We ran DFT-r2SCAN on CuPd14Ni (space group Amm2) and found that its net moment is 0.38 μB per atom.
When Pu3U2O10 (space group C2/m) is calculated with r2SCAN+U, the mean Bader basin volume (U) is 15.8 Å³, the mean Bader basin volume (Pu) is 15.5 Å³ and the mean Bader basin volume (O) is 12.2 Å³.
When CaY3Mn4Si4 (space group P4mm) is calculated with DFT-r2SCAN, the net moment is 0.00 μB per atom.
When SrCaZr8(PO4)12 (space group P-1) is calculated with r2SCAN shifted to the HSE06 gap, the onset of direct absorption at 1 per μm is 6.35 eV, the calculated onset above band gap is 0.04 eV, the onset of direct absorption at 10 per μm is 6.65 eV, the direct absorption at 589 nm is 0.00 per μm and the efficiency of an ideal solar cell 0.5 μm thick by direct absorption is 0.0 %.
We ran r2SCAN+rVV10 on C10H9CuN3O6PV (space group P-1) and found that its bulk modulus is 18 GPa.
When C6H2O2F4 (space group P21/c) is calculated with r2SCAN+rVV10, the bulk modulus is 19 GPa.
When ZnMgGe (space group Pnma) is calculated with DFT-r2SCAN, the bulk modulus is 72 GPa.
When YAsOSe2 (space group P4/nmm) is calculated with r2SCAN+rVV10, the electrons per atom (filled shells, O 2p) is 4.9, the band centre from the valence band top (filled shells, O 2p) is -3.59 eV, the electrons per atom (filled shells, Se 4p) is 4.4 and the band centre from the valence band top (filled shells, Se 4p) is -2.66 eV.
We ran DFT-r2SCAN on Au2EuLa (space group P2_1/m) and found that its electrons per atom (filled shells, La 5d) is 2.2, its band centre from the Fermi level (filled shells, La 5d) is -2.28 eV, its electrons per atom (filled shells, La 4f) is 0.2, its band centre from the Fermi level (filled shells, La 4f) is -2.51 eV, its electrons per atom (filled shells, Eu 5d) is 1.6 and its band centre from the Fermi level (filled shells, Eu 5d) is -2.59 eV.
When NpLiKBr6 (space group P-31c) is calculated with r2SCAN+rVV10 shifted to the HSE06 gap, the refractive index at long wavelengths is 1.79, the electronic permittivity is 3.22, the refractive index at 589 nm is 1.84, the birefringence at long wavelengths is 0.019, the birefringence at 589 nm is 0.023 and the Abbe number is 22.
We ran DFT-r2SCAN on ErDyO2S (space group P3m1) and found that its mean electron mass is 0.67 electron masses.
We ran DFT-r2SCAN on LiSc2SnO (space group P4/mmm) and found that its states at Fermi level with spin-orbit coupling is 0.36 per eV per atom.
We ran DFT-r2SCAN on AlCuCaGe2 (space group I-4m2) and found that its plasma frequency is 3.91 eV, its rms Fermi velocity is 5.44 ×10⁵ m/s, its resistivity times mean free path is 19.8 ×10⁻¹⁶ Ω m², its lowest plasma frequency is 3.74 eV, its highest plasma frequency is 4.00 eV and its resistivity times mean free path along best axis is 18.9 ×10⁻¹⁶ Ω m².
When PuAu2Br6 (space group C2/c) is calculated with r2SCAN+rVV10, the band centre from the Fermi level (filled shells, Br 4p) is -2.52 eV.
We ran DFT-r2SCAN on AlPd12Hf3 (space group P4/mmm) and found that its permittivity at 633 nm (ε1) is 21 and its permittivity at 633 nm (ε2) is 31.
When IrDy6O12 (space group R-3) is calculated with r2SCAN shifted to the HSE06 gap, the refractive index at 589 nm (across c) is 2.55 and the refractive index at 589 nm (along c) is 2.61.